First-principles data

formula	space group	system	theory	remark	result
AgZrS2	R3m	-	LDA	-	computed band gap Eg 0.0 eV
LiGaSSe	P3m1	on the lattice of InGaSSe	LDA	-	density of states N(E) averaged over approximately EF ± 0.2 eV 0.256 states/eV per atom
YAlS3	R-3c	at p = 2.5 GPa	HSE06	-	computed band gap Eg 2.3 eV
CuFe	R-3m	-	PBEsol	-	mass per unit volume 8.873 g/cc; average nearest-neighbour interatomic distance 2.473 angstrom; lattice parameter a 2.473 angstrom; unit-cell parameter c 12.65 angstrom; ⟨dNN⟩ (Cu site, 12-fold coordination) 2.510 angstrom
ZrAg	P4/mmm	-	EAM (force field)	-	Debye temperature derived from elastic moduli 228.4 K
SbFeO3	R3c	-	PET-OMat-S (machine-learned potential)	-	average volume per atom 14 Å³ per atom
Hf3ZrNb2N6	P3m1	-1% (0001) biaxial strain	PBE	-	lattice parameter a 3.164 angstrom; unit-cell parameter c 15.71 angstrom; mass per unit volume 10.93 g/cc; average nearest-neighbour interatomic distance 2.231 angstrom; shortest bond length from Hf to its first coordination sphere 2.213 angstrom; longest Hf bond length in the first coordination shell 2.273 angstrom
CoPt3Al6	P3m1	-	r2SCAN	doubtful: it includes the strain energy of another functional's geometry	formation energy -0.9 eV per atom
Sc2In2AlN5	R3m	+2.4% (0001) biaxial strain	PBEsol	-	strain along the (0001) plane normal -1.141 %
Y2Sc2InGa2N7	Imm2	+2% (010) biaxial strain	HSEsol	-	computed lowest direct bandgap 2.033 eV
SrCaTi2O6	I-42m	strained +3% in shear between [100] and [001]	vdW-DF2	doubtful	direction-averaged hole mass mh (harmonic mean) 2.312 m_e
ordered Si0.5Ge0.25Sn0.25	P-4m2	+2% (001) biaxial strain	PET-MAD-S 1.6 (machine-learned potential)	-	ΔE vs. the undeformed cell 6.056 meV/atom; mean in-plane stress (negative in compression) 1.957 GPa